Compound; Symmetry; Theory; Result; lab value
Pb3(AsO4)2; C2/c; HSE06; "calculated smallest direct band-gap energy Eg,dir 4.29 eV; density 6.63 g/cc; decomposition energy ΔEd (compound minus competing phases) -63 meV/atom"; Pb3(AsO4)2 (phase not stated): density = 7.8 g/cm³ (given as specific gravity)
KSbB₂O₆; Cc, monoclinic; HSE06; calculated smallest direct band-gap energy Eg,dir 5.24 eV; -
Hf₂(CN₂)N₂; P-3m1, trigonal; HSE06; "calculated smallest direct band-gap energy Eg,dir 3.84 eV; bandgap calculated with spin–orbit coupling (SOC) 3.52 eV; density 8.19 g/cc; decomposition energy ΔEd (compound minus competing phases) -7 meV/atom"; -
LuTa₃O₉; P2₁/m, monoclinic; HSE06; calculated smallest direct band-gap energy Eg,dir 5.14 eV; -